First-principles data

r2SCAN run on Mg8Zn2Ga in C2/m finished: DOS at EF = 0.32 per eV per atom
r2SCAN run on NaLiPbO3 in C2/m finished: electron effective mass me* along the b direction = 0.35 m_0, effective mass of electrons at an angle of 14° to the crystallographic a axis = 0.37 m_0, me* at 14° from the ab-plane normal = 0.41 m_0
r2SCAN run on Pb4MnSb6S14 in P21/c finished: me* = 0.61 m_0
r2SCAN+U run on KMn6(P3O10)(P2O7)2 in P21/m finished: electron density-of-states effective mass = 0.49 m_0, effective density of states at the conduction band edge at 300 K = 8.6e+18 cm⁻³, energy separation to the next conduction band of the same spin = 0.05 eV, hole mass = 38 m_0, valence band DOS mass = 14 m_0, effective density of states at the valence band edge at 300 K = 1.3e+21 cm⁻³